thermal ALD of Ru on Ru(0001) using Ru(acac)2(CO)2 and HCOOH, doses: 10 Pa for 2 s then 100 Pa for 10 s, with 5 s purges, acac: acetylacetonate | a mean-field microkinetic model on rev-vdW-DF2 (worse than guessing on published processes) (remark: this model missed its lab check; the model has no sink for the precursor's carbon, so any that stays limits growth; self-limited growth) | net Ru growth per cycle (400 °C) 1.9 atoms/nm²
gas-phase reaction HfCl3(NSi2H6) → HfCl3 + NSi2H6, NSi2H6: disilylamido | CCSD(T)//PBE0-D3(BJ) (remark: not checked against measurements) | bond dissociation enthalpy at 298 K 490.2 kJ/mol
polar orthorhombic (Pca21) ZrO2 with La on 12.5% of the cation sites and Ta on 12.5% of the cation sites, stress-free, one quasi-random Zr24La4Ta4O64 cell, single domain, axis 1 the long one and 3 along the polarization as counted from fluorite | DFT (PBEsol) (remark: not checked against measurements; the polar phase is strongly distorted) | elastic constant C11 195 GPa | elastic constant C22 330 GPa | elastic constant C33 306 GPa | elastic constant C23 118 GPa | elastic constant C13 58 GPa | elastic constant C12 84 GPa
O on an inner site of N in free-standing monolayer MoSi2N4 | HSE06 hybrid DFT (remark: depends on the cell's size; not checked against measurements) | formation energy when neutral (from O2 gas and N2 gas) -0.49 eV
the gas-phase dissociative ionization e⁻ + GeCl(NH2)3 → Ge(NH2)3 + Cl⁺ + 2 e⁻ | PBE0-D3(BJ)//ωB97X-D3(BJ) (remark: not checked against measurements) | thermochemical threshold energy at 0 K 17.17 eV
isolated neutral B–Mn atom pair, unrestricted formalism, lowest electronic state obtained | scalar-relativistic CCSD(T) (remark: less sure, as one determinant describes the pair poorly; unlike r2SCAN's) | net number of unpaired spins (1.5 Å apart) 2
bare Si(100), with buckled dimers (p(2×2)), surface Si atom (bonded to 3 Si, and to C and Al of the adsorbate; 0.4 Å below the adsorbate-free surface's top heavy atom) beside intact adsorbed AlHMe2, coverage 0.85 per nm² | HSE06 ΔSCF on r2SCAN+rVV10 geometries (remark: its lab check passed, but had no case like this; at best metastable, as a reacted form is lower) | core-level Si 2p3/2 binding energy (from the vacuum level of the adsorbate-free surface, calibrated to one measured line) 105.12 eV | core-level Si 2p3/2 binding-energy shift (relative to the substrate's own line) 0.83 eV
amorphous In-Ga oxide (In:Ga = 1:2), In atom (with a share of the trapped electrons; neighbours O at 2.21, 2.28, 2.32 and 2.48 Å; nearest metal Ga at 2.95 Å; 1.77 Å from the defect) at an O vacancy (charge 0; the missing O was bonded to 2 In and 2 Ga; nearest metals Ga at 1.8 Å, In at 1.8 Å, Ga at 2.2 Å, In at 2.8 Å and Ga at 3.5 Å) | LAK ΔSCF on r2SCAN geometries (remark: not checked against measurements; a learned potential made the glass; includes a lasting rearrangement of the glass) | core-level In 3d binding-energy shift (relative to its element's mean in the defect-free film) -0.71 eV
AsH3/α-cristobalite SiO2(101), single-silanol density 4.9 nm⁻², undissociated, 0.61 molecules/nm² | r2SCAN+rVV10 | net Bader charge on the adsorbate 0.04 e | vacuum level shift on adsorption -0.17 eV
reaction SiC* → C* + Si* on Si-terminated tetragonal MoSi2(112) | r2SCAN+rVV10//rev-vdW-DF2 (remark: the same calculation in rev-vdW-DF2 missed its lab check; the surface itself rearranges) | activation barrier from the adsorbed reactant 1.24 eV
β-Si3N4, C_{N}–V_{N} pair, charge -1, spin 1/2, on the N site with 3 Si at a mean 1.73 Å and the N site with 3 Si at a mean 1.74 Å, about Cs symmetry, nucleus: C with 3 Si at 1.78 Å, part of the defect, 2.87 Å from the atom with the most spin | HSE06 hybrid DFT | isotropic ¹³C hyperfine coupling a -1.37 MHz | axial ¹³C hyperfine coupling b (A∥ = a + 2b) 0.79 MHz | net spin on the atom (in its Voronoi cell) 0.007 electrons | net p spin on the atom (in its PAW sphere) 0.002 electrons
Ga-site Si with added H close to the a-Al2O3/a-InGaZnO4 interface, distance from interface 1 into the amorphous InGaZnO4: 2.1 Å | HISS (remark: one site in one model; not checked against measurements) | passivation reaction energy (negative if exothermic) exchanging atoms with H2 molecules (Fermi level at mid-gap of amorphous InGaZnO4) -2.68 eV